DFT results

Ge4TeSe3 (space group R3m)
functional: r2SCAN+rVV10
formation energy: -0.13 eV/atom

Ti2Mn2GaC3 (space group P63/mmc, #194)
functional: r2SCAN
magnetic moment: 0.00 μ_B/atom

CaNiMoO4(O2) (space group P-1, #2)
functional: r2SCAN+U
formation energy: -1.91 eV/atom

CoGaB (space group C2/c, #15)
functional: r2SCAN
magnetic moment: 0.00 μ_B/atom